Computed values

CuRuO3 [R3c, #161] by r2SCAN → E_f -0.9 eV atom⁻¹
Pa2Ti2Sn4O13 [P1, #1] by r2SCAN → E_f -2.7 eV atom⁻¹